First-principles data

Formula & Symmetry & Functional & Result \\
\hline
ordered Rh$_2$Al$_{0.5}$Ga$_{0.5}$Si$_2$ & C2/m, #12 & r²SCAN & avg. distance from Al to its 6 NNs 2.517 Å; avg. distance from Ga to its 6 NNs 2.526 Å \\
ordered Ga$_{0.25}$Sc$_{0.5}$Al$_{0.25}$N & Cm, #8 & HSE06 & avg. distance from Al to its 6 NNs 2.106 Å; avg. distance from Sc to its 6 NNs 2.193 Å \\
GaAl3As4 & P2/m & r²SCAN & avg. distance from Al to its 6 NNs 2.632 Å \\
Sc2AlInO6 & P21/c & HSE06 & avg. distance from Al to its 6 NNs 1.920 Å; avg. distance from In to its 6 NNs 2.148 Å \\
Al2Si2O7 & C2/m & HSE06 & avg. distance from Al to its 6 NNs 1.944 Å \\
AlAsS$_3$Sc$_3$ & Immm, #71 & r²SCAN & avg. distance from Al to its 6 NNs 2.623 Å \\
AlCuO$_8$W$_2$ & C2/c, #15 & HSE06 & avg. distance from Al to its 6 NNs 1.916 Å \\